Calculated properties

PBEsol on HSE06 geometries gives Si on Hf's site next to interstitial N in monoclinic HfO2 (space group P21/c) (charge 0, spin 1/2, about C1 symmetry, nucleus: O with 1 Si at 1.68 Å and 2 Hf at 2.14 to 2.20 Å, 2.68 Å from the atom with the most spin) (remark: this charge is never the stable one) an isotropic hyperfine interaction with the oxygen-17 nucleus of -4.10 MHz, an anisotropic ¹⁷O hyperfine coupling constant b (A∥ = a + 2b) of -2.87 MHz, a ¹⁷O CQ of -3.42 MHz and a net unpaired spin inside the atomic Voronoi polyhedron of 0.017 electrons. HSE gives an iridium-for-silicon substitution (Ir_Si) in alpha-quartz silicon dioxide (charge +2, spin 1/2, about C2 symmetry, nucleus: O with 1 Si at 1.74 Å and 1 Ir at 1.77 Å, 1.77 Å from the atom with the most spin, mean of 2 alike) an isotropic hyperfine interaction with the oxygen-17 nucleus of -10.2 MHz, an anisotropic ¹⁷O hyperfine coupling constant b (A∥ = a + 2b) of -23.4 MHz, a ¹⁷O CQ of -7.27 MHz, an asymmetry parameter of the electric-field-gradient (EFG) tensor of 0.15, a net unpaired spin inside the atomic Voronoi polyhedron of 0.117 electrons and an atomic s spin population ρs (PAW sphere) of 0.002 electrons.